With DD-PBE0 on HSE06 geometries, we obtain for the Al_Si–K_i complex in alpha-quartz silica (charge +1, spin 1/2, about C1 symmetry, nucleus: Si with 4 O at 1.60 to 1.63 Å, 3.47 Å from the atom with the most spin) (remark: HSE06, which gave the structure, may spread the hole too far; the isotropic part lacks core polarization) an isotropic ²⁹Si hyperfine coupling a of 12.4 MHz and an axial ²⁹Si hyperfine coupling b (A∥ = a + 2b) of 0.37 MHz.
Calculations on Ruddlesden-Popper Sr4Ti3O10 with 1 Sr replaced by Pb per 2 formula units (stress-free, space group P1) with DD-PBE0 on r²SCAN+rVV10 geometries (remark: not checked against measurements) yield a theoretical band gap of 2.67 eV.
With PBEsol on HSE06 geometries, we obtain for the Ga_Al–H_i complex in alpha-alumina (charge 0, spin 1/2, about C3 symmetry, nucleus: Al with 6 O at 1.85 to 1.99 Å, 2.79 Å from the atom with the most spin, mean of 6 alike) (remark: this charge is never the stable one; the isotropic part lacks core polarization) an isotropic ²⁷Al hyperfine coupling a of -2.95 MHz and an axial ²⁷Al hyperfine coupling b (A∥ = a + 2b) of 0.61 MHz.
With RPBE + transition-state theory with r²SCAN vibrations, we obtain for the Si adatom on Ni/Si-terminated δ-Ni2Si(101) (ideal cut, lowest-energy termination) (remark: the same calculation in r2SCAN missed its lab check on pure metals' adatoms; a lower path may exist) a log10 of the defect's own diffusion coefficient in cm²/s at 300 °C (across [010]) of -11.0, a log10 of the surface mass-transport diffusivity δD in cm³/s at 100 °C (across [010], stoichiometric crystal) of -29.4, a log10 of the surface mass-transport diffusivity δD in cm³/s at 300 °C (across [010], stoichiometric crystal) of -22.2 and a log10 of the surface mass-transport diffusivity δD in cm³/s at 400 °C (across [010], stoichiometric crystal) of -20.2.